First-principles data

- Hf0.5Zr0.5O2:Mg (Pca2₁, 6.25% cation-site substitution, 3.12% of O sites vacant for charge balance), (001)-oriented film at 0% epitaxial strain, biaxial, one Hf15Zr15Mg2O62 special quasirandom structure, uniform switching through the t-phase: r²SCAN+rVV10 (remark: not checked against measurements; the tetragonal structure is distorted) energy barrier to polarisation reversal, ΔE_b 37.5 meV per formula unit, end-point energy difference of the switching path (final minus initial) at fixed dopant arrangement 6.8 meV per formula unit, spontaneous polarization P_s (half the switched charge along c) 45.6 μC/cm²
- CH3CH(CH3)OH* → CH3CH(CH3)O* + H* on Rh(111) with 2.5 Me-amd per nm², 1.57 nm² cell, Me-amd: N,N'-dimethylacetamidinate: optB88-vdW//rev-vdW-DF2 (remark: the same calculation in rev-vdW-DF2 missed its lab check on clean surfaces' barriers) forward barrier E_a,fwd, referenced to the adsorbed reactant 0.75 eV
- amorphous In-Ga mixed oxide with a molar In-to-Ga ratio of 2:1, O atom (bonded to 2 In and 1 Ga; 3.97 Å from the defect) at an O vacancy (charge 0; the missing O was bonded to 4 In; nearest metals In at 1.8 Å, In at 2.1 Å, In at 2.3 Å, In at 2.7 Å and Ga at 3.7 Å): r2SCAN (remark: such values missed their lab check; a learned potential made the glass) ¹⁷O quadrupolar coupling constant C_Q 5.17 MHz, quadrupolar asymmetry 0.31
- Si, Te_Si–Sb_Si center, minimum-energy configuration at every charge state: HSE06 (remark: the pair may not be bound) algebraically smallest eigenvalue of P_ij, the elastic dipole tensor, in the +2 charge state with E_F at the valence-band edge (positive if the crystal expands) 13.9 eV, intermediate principal value of the elastic dipole tensor (positive = expansive) for charge state +2, Fermi level at the VBM 13.9 eV, elastic dipole tensor, max. principal value (q = +2, E_F at VBM, > 0 for expansion) 18.4 eV
- a free-standing (-111) film of 6 cation layers cut from monoclinic (P21/c) Hf0.5Zr0.5O2, Hf and Zr in alternate planes, bare, doped with 1 N for O and 1 F for O per 44 Å² cell, dopants in the second cation layer: r²SCAN+rVV10 (remark: not checked against measurements; the k-mesh can miss a band edge) ionisation energy at the face closer to the dopants 6.91 eV, ionization energy I of the face farther from the dopants 6.83 eV, EA (surface nearest the dopants) 2.95 eV, surface electron affinity on the side of the slab furthest from the dopant atoms 2.87 eV, theoretical band gap (counting any surface states) 3.97 eV
- gaseous Sn(OH)(Me-amd), name: (N,N'-dimethylacetamidinato)(hydroxo)tin: binary-encounter-Bethe (BEB) theory on G0W0 levels//ωB97X-D3(BJ) (remark: not checked against measurements) position of the maximum in the electron ionisation cross-section 72 eV
- Cl-terminated Si0.5Ge0.5(100)-(2×1) with one Cl per dimer atom, etch step (*Ge)SiCl3 + *Ge-Cl → *Ge + *Ge + SiCl4(g) (SiCl4 leaving, with a neighbour's Cl; once the site has reacted with 2 Cl2), at the Si that starts bonded to Cl at 2.07, Cl at 2.07, Cl at 2.08, Cl at 2.68 and Ge at 2.55 Å, whose 2.55 Å bond breaks, 1.22 nm² cell: r²SCAN+rVV10 (remark: includes the strain of a crowded layer; its k-points omit Γ, so the gap may be too wide; one random arrangement of the alloy) energy of the highest occupied state of the initial slab, referenced to vacuum -6.47 eV, vacuum-aligned LUMO level of the starting slab -4.92 eV
- trigonal Ta2N (P-31m, #162), migration of the Cd interstitial: PBEsol on r²SCAN geometries (remark: not checked against measurements) activation energy for migration within the (001) plane 1.23 eV, 3D migration barrier 3.00 eV, highest saddle-point energy along the Cd diffusion path relative to bulk Cd 10.04 eV
- beta-Si3N4, Pd_Si, charge +1, spin 1/2, about Cs symmetry, nucleus: N with 2 Si at 1.75 Å and 1 Pd at 1.98 Å, 1.98 Å from the atom with the most spin: HSE06 smallest-magnitude principal value of the ¹⁴N hyperfine tensor -4.42 MHz, nitrogen-14 hyperfine interaction tensor eigenvalue with the middle absolute value -7.76 MHz, ¹⁴N HFC tensor principal value of greatest magnitude 19.7 MHz, core-polarization contribution to the ¹⁴N isotropic hyperfine coupling constant -7.27 MHz
- GaN, Mn_Ga–Ge_Ga center, N↑ − N↓ equivalent to 4 μB at q = +1 and 5 μB at q = 0: HSE06 (remark: such energies were too low in their lab check) E_em for electron capture at q = +1 (vertical, if radiative) 1.29 eV, vertical electron photoionization energy of the defect in charge state 0 2.66 eV, vertical optical emission energy, defect to valence band, charge 0 before capture 0.55 eV, vertical valence-band-to-defect transition energy, initial charge +1 1.93 eV
- the reaction SiH2I2* → SiH2I* + I* on Si-terminated tetragonal WSi2(112) precovered with 4.8 CH3 per nm², 1.24 nm² cell: optB88-vdW//rev-vdW-DF2 (remark: the same calculation in rev-vdW-DF2 missed its lab check on clean surfaces' barriers; the barrier may be too high, as the path starts above the reactants' lowest state; the surface itself rearranges; the layer rearranges into a higher form than its reference, and a lower one may exist) forward barrier E_a,fwd, referenced to the adsorbed reactant 1.22 eV, TS energy vs. gas-phase reactant 0.76 eV
- monoclinic InGaZnO4 (P2/m, #10), F_i–Li_Zn center, ordered-cation model, N↑ − N↓ equivalent to 1 μB at q = -1 and 0 μB at q = -2: DD-r²SCAN (remark: the pair isn't bound at some charges; such barriers missed their lab check, and real ones can be far lower) classical activation energy for electron capture at charge -1, from the CC diagram 0.02 eV, Marcus barrier height for electron trapping at the defect with charge -1 0.05 eV, E_b (Marcus), hole capture, q = -2 0.09 eV